{"formula": "In2CO", "sg": "I-42d", "xc": "PBEsol", "bulk modulus B_0 [GPa]": 113}